DFT results

rev-vdW-DF2 run on SiO2(101) (α-cristobalite, 4.9 single silanols/nm²), band of the O-H stretch of weakly hydrogen-bonded OH bonded to Si (the lower in wavenumber of 2 such; one mode per cell) at the reacting site before the step O-HfI3* + H2O → O-HfI2(OH)* + HI (earlier: HfI4 binds at O-H and loses I as HI), 1.6 nm² supercell (remark: such values missed their lab check in r2SCAN+rVV10) finished: ν̃_harm = 3568 cm⁻¹